Simulation summary

NiSi₂ (space group Fm3̄m, #225), Sn diffusing interstitially / r²SCAN (remark: not checked against measurements) / migration barrier in all three dimensions 2.03 eV / highest saddle-point energy along the Sn diffusion path relative to bulk Sn 7.82 eV
HfN (space group Fm3̄m, #225), Ge diffusion via vacancies, on the Hf sublattice, in a pair with one Hf vacancy / PBEsol on r2SCAN geometries (remark: not checked against measurements; activation energies built on it missed their lab check) / migration barrier in all three dimensions 3.42 eV / highest saddle-point energy for solute jumps, relative to the most stable solute–vacancy pair 1.14 eV
Ni3Si (space group Pm-3m), Ag migration by the vacancy mechanism, on Ni's site, paired with a vacancy of Ni / r²SCAN (remark: not checked against measurements; an upper bound; activation energies built on it missed their lab check) / migration barrier in all three dimensions 1.30 eV / highest saddle-point energy for solute jumps, relative to the most stable solute–vacancy pair 0.52 eV
diffusion of the N vacancy along the Σ5 (310)[001] symmetric tilt grain boundary in rock-salt TiN / RPBE (remark: not checked against measurements) / migration energy barrier in the [001] direction 2.14 eV / migration energy barrier in the [13̄0] direction 2.26 eV / lowest-direction migration energy relative to bulk -1.19 eV / migration barrier in the easiest direction minus the bulk's, plus the segregation energy -1.48 eV
RuSi (space group Pm3̄m, #221), Cr diffusion via vacancies, on the Ru sublattice, in a pair with one Ru vacancy / RPBE on r2SCAN geometries (remark: not checked against measurements; an upper bound; sensitive to the numerical settings; activation energies built on it missed their lab check) / migration barrier in all three dimensions 3.22 eV / highest saddle-point energy for solute jumps, relative to the most stable solute–vacancy pair 2.78 eV
HfB2 (space group P6/mmm), Os migration by the vacancy mechanism, on Hf's site, paired with a vacancy of Hf / PBEsol on r2SCAN geometries (remark: not checked against measurements; an upper bound; activation energies built on it missed their lab check) / barrier to migration parallel to the (001) plane 5.85 eV / upper bound on the migration barrier for three-dimensional diffusion 9.19 eV / highest saddle-point energy for solute jumps, relative to the most stable solute–vacancy pair 4.86 eV
diffusion of the pair of substitutional Si and a vacancy on Al sites along the Σ5 (210)[001] symmetric tilt grain boundary in L12 Al3Sc / RPBE (remark: not checked against measurements) / migration energy barrier in the [001] direction 1.02 eV / migration energy barrier in the [12̄0] direction 1.02 eV / lowest-direction migration energy relative to bulk 0.03 eV / migration barrier in the easiest direction minus the bulk's, plus the segregation energy -1.14 eV
diffusion of the pair of substitutional S and a vacancy on Al sites along the Σ5 (310)[001] symmetric tilt grain boundary in CsCl-type IrAl / r²SCAN (remark: not checked against measurements) / migration energy barrier in the [001] direction 1.89 eV
Ag (space group Fm3̄m, #225), Fe diffusion via vacancies, on the Ag sublattice, in a pair with one Ag vacancy / RPBE on r2SCAN geometries (remark: not checked against measurements) / migration barrier in all three dimensions 0.67 eV / highest saddle-point energy for solute jumps, relative to the most stable solute–vacancy pair 0.67 eV / Eb(solute–vacancy), with Eb > 0 for attraction 0.02 eV
Ti3SiC2 (space group P63/mmc), Sb migration by the vacancy mechanism, on Si's site, paired with a vacancy of Si / RPBE on r2SCAN geometries (remark: not checked against measurements; activation energies built on it missed their lab check) / barrier to migration parallel to the (001) plane 0.72 eV / highest saddle-point energy for solute jumps, relative to the most stable solute–vacancy pair 0.72 eV
Re (space group P63/mmc), Sb migration by the vacancy mechanism, on Re's site, paired with a vacancy of Re / RPBE on r2SCAN geometries (remark: not checked against measurements) / diffusion barrier along [001] 1.97 eV / upper bound on the migration barrier for three-dimensional diffusion 2.01 eV / highest saddle-point energy for solute jumps, relative to the most stable solute–vacancy pair 0.90 eV / Eb(solute–vacancy), with Eb > 0 for attraction 0.63 eV
periclase (MgO), Fe diffusing interstitially, path: the lowest for long-range travel, charge 0 / HSE (remark: not checked against measurements) / migration energy barrier 0.08 eV